When a complex of a boron substitutional on gallium and hydrogen in an interstitial position (B_Ga–H_i) in GaAs (charge 0, spin 1/2, about C3v symmetry, nucleus: Ga with 4 As at 2.45 Å, 6.59 Å from the atom with the most spin, mean of 3 alike) is calculated with r2SCAN on HSE06 geometries (remark: the isotropic part lacks core polarization; in a test radical the isotropic part was over 25% off the all-electron value), the isotropic hyperfine parameter a(⁶⁹Ga) is 29.4 MHz and the Ga-69 dipolar hyperfine constant A_dip (A∥ = A_iso + 2A_dip) is 1.40 MHz.

We ran HSE06 on a substitutional Ge at the Ga dangling-bond site (three N neighbours) near the interface between SiO2 and the polar faces of Al0.25Ga0.75N (interface 1: metal-face Al0.25Ga0.75N(0001)/SiO2, 0.6 Å into Al0.25Ga0.75N) (remark: one site in one model; one charge is only metastable; the defect moves or rebonds away from this site; the carrier is trapped on other atoms nearby; this method missed its lab check) and found that its defect transition level (-1/-2) above E_V of Al0.25Ga0.75N is 4.32 eV.

We ran HISS on tin substituting for gallium near the interface of amorphous SiO2 on amorphous InGaZnO4, model 2 (3.5 Å into the amorphous InGaZnO4 from interface 1, at a site bonded to 4 O, Fermi level at the VBM of amorphous InGaZnO4, against grey Sn and α-Ga) (remark: one site in one model; a hybrid's energy for a metal is a doubtful reference; not checked against measurements) and found that its formation energy of the defect with charge q = +1 is -1.04 eV.

When the reaction Al(CH3)2Cl* → Al(CH3)Cl* + CH3* on Al-terminated γ-TiAl(110) precovered with 8.8 Cl per nm² (slab area 1.37 × 10⁻¹⁴ cm² per cell) is calculated with harmonic transition-state theory on optB88-vdW//rev-vdW-DF2 (remark: the same calculation in rev-vdW-DF2 missed its lab check on clean surfaces' barriers; the surface itself rearranges; the layer rearranges into a lower form than its reference; an adsorbed state may be short-lived; the layer has a lower arrangement that the search missed; the barrier may be far too high, as the path may not begin at the reactant's lowest pose; the saddle has no imaginary mode on a rigid slab; counts from the reactant's rearranged layer; the top may be too high, as its layer is in a higher form than the reactant's; the search may have missed a lower arrangement of the layer; may include a further rebuilding of the surface; the layer is metastable; the saddle is mainly another motion than the bond's breaking; may be too fast, as any rise to the separated fragments isn't counted), the log10(k_1/s⁻¹), forward step, T = 200 °C is -13.2, the log10(k_1/s⁻¹), forward step, T = 300 °C is -9.2 and the log10(k_1/s⁻¹), forward step, T = 400 °C is -6.4.

When the band of the Si-N stretch of NH2 bonded to Si (mixed with the antisymmetric Si-N stretch of NH bonded to two Si; 4 modes per cell) at the reacting site before the step N-H* + Hf(NMe2)4 → N-Hf(NMe2)3* + HNMe2 on (10-10)-oriented β-Si3N4 with 4.5 NH2 and 4.5 NH surface species per nm² (computational cell 1.3 nm² in area) is calculated with r2SCAN+rVV10 (remark: such values missed their lab check in r2SCAN+rVV10), the intensity-weighted mean harmonic frequency is 851 1/cm and the harmonic band position after H → D exchange is 818 1/cm.

When the adsorbed product of the step WF5* → WF4* + F* (earlier: WF6 dissociates at its bond to F) on pristine TiN(100) (at a coverage of 0.86/nm²) is calculated with r2SCAN on r2SCAN+rVV10 geometries (remark: the product may have lower forms), the adsorbate-modified work function is 4.25 eV.

When ruthenium diffusing by the vacancy mechanism in Ti in P63/mmc, no. 194 (on the Ti sublattice, in a pair with one Ti vacancy) is calculated with RPBE on r2SCAN geometries (remark: not checked against measurements), the solute–vacancy binding energy (positive = attractive) is 0.21 eV.

When the surface reaction C2H5_ads → C2H4_ads + H_ads on tetragonal MoSi2(110) terminated by both Mo and Si atoms is calculated with RPBE//rev-vdW-DF2, the activation barrier relative to the adsorbed reactant is 0.74 eV.

When an ordered monolayer of the alcohol C8H18O (R-OH → RO* + H*, R = octyl, H* on a surface anion) on bare monoclinic ZrO2(001) (2.48 molecules per nm², 2 per cell) is calculated with optB88-vdW on rev-vdW-DF2 geometries (remark: this kind of calculation missed its lab check; such changes were mostly too negative; the surface may rebuild to a lower form), the coating-induced work function change Δφ from the vacuum level shift under flat-band conditions is -0.97 eV.

We ran harmonic transition-state theory on RPBE//rev-vdW-DF2 on the dissociation of adsorbed CH3CH(CH3)OH into adsorbed CH3CH(CH2)OH and H on Rh(111) at an EtCp precoverage of 1.9 nm⁻² (slab area 1.57 × 10⁻¹⁴ cm² per cell) (remark: may be too fast, as any rise to the separated fragments isn't counted) and found that its log10(k_1/s⁻¹), forward step, T = 200 °C is 3.1, its log10(k_1/s⁻¹), forward step, T = 300 °C is 4.7 and its log10(k_1/s⁻¹), forward step, T = 400 °C is 5.9.

When SiH3CH3 adsorbed on Ru/Si-terminated CsCl-type RuSi(110) precovered with 8.2 CH3 per nm² (0.97 nm² cell) is calculated with optB88-vdW//rev-vdW-DF2 (remark: the same calculation in rev-vdW-DF2 missed its lab check on clean surfaces; the surface itself rearranges; the layer rearranges into a higher form than its reference, and a lower one may exist), the adsorption energy E_ads (negative = bound) is -0.30 eV.

When cadmium diffusing by the vacancy mechanism in VN in P-6m2, no. 187 (on the N sublattice, in a pair with one N vacancy) is calculated with optB86b-vdW on r2SCAN geometries (remark: not checked against measurements; a structure wasn't relaxed in its final electronic state; the host rearranges differently round the pair and the lone vacancy), the solute–vacancy binding energy (positive = attractive) is 1.20 eV.

When Si3Ge (P-4m2) doped with thallium to 3.8×10²⁰ cm⁻³ (1.04% of the silicon sites) (ordered alloy, charge-neutral dopants repeated periodically, Si_2Ge_2-coordinated site, cell at the pristine-host r2SCAN lattice, site symmetry mm2 (C2v), spin-orbit omitted) is calculated with TASK on r2SCAN geometries (remark: not checked against measurements; another form is close in energy, and other methods may prefer it), the E_V(doped) − E_V(undoped) with the host cores aligned is 0.169 eV, the valence-band-edge spectral weight after doping is 78 %, the projection of the VBM state onto Tl is 7.0 %, the CBM shift upon doping, with host-core alignment is 0.024 eV, the retained spectral weight at the conduction band minimum (CBM) is 98 % and the atom-projected weight of Tl at the conduction band edge E_C is 0.4 %.

We ran r2SCAN on HSE06 geometries on Sr on Hf's site next to a vacancy of O in monoclinic HfO2 in P21/c (charge -1, spin 1/2, on the O site with 3 Hf at a mean 2.08 Å, about C1 symmetry, nucleus: Hf with 6 O at 1.98 to 2.24 Å, 3.56 Å from the atom with the most spin) (remark: hardly checked against measurements for such a metal; the orbital term is left out, and may be large; the isotropic part lacks core polarization) and found that its isotropic hyperfine coupling constant of ¹⁷⁷Hf is 132 MHz and its dipolar ¹⁷⁷Hf hyperfine coupling constant T (A∥ = a_iso + 2T) is 11.3 MHz.

When a freestanding 1.88-nm-thick (001)-oriented thin film of IrSi in Pnma, no. 62 (slab of 24 atomic planes cleaved to leave Si 0.89 Å above the underlying Ir plane on each face, conduction along [100] at 300 K) is calculated with PBEsol + non-self-consistent spin-orbit coupling on rescaled r2SCAN geometries (remark: not checked against measurements), the ballistic conductance per unit width G/W is 4.04 G₀/nm, the conductance per unit cross-section in the ballistic limit is 0.167 ×10¹⁵ S/m², the Sharvin conductance per unit area relative to the bulk value is 0.864 and the σ/σ_bulk (same constant τ) is 0.569.

We ran r2SCAN molecular dynamics on the recoil ejection of Cu from the surface of adsorbate-free Cu(100) (50° off-normal (outward) kick at a random open azimuth to the topmost Cu with 8 Cu-Cu bonds to the surface, 8.799 eV, one trajectory, 1.01 nm² cell, 0 K) (remark: may be off, as the trajectory didn't conserve energy well) and found that its kinetic energy of the copper atom's motion normal to the surface at 15.43 fs into the trajectory is 3.42 eV, its kinetic energy of the copper atom's motion normal to the surface at 32.56 fs into the trajectory is 3.58 eV, its kinetic energy of the copper atom's motion normal to the surface at 46.33 fs into the trajectory is 3.49 eV, its kinetic energy of the copper atom's motion normal to the surface at 62.44 fs into the trajectory is 2.92 eV, its kinetic energy of the copper atom's motion normal to the surface at 81.45 fs into the trajectory is 2.16 eV and its kinetic energy of the copper atom's motion normal to the surface at 101.61 fs into the trajectory is 1.46 eV.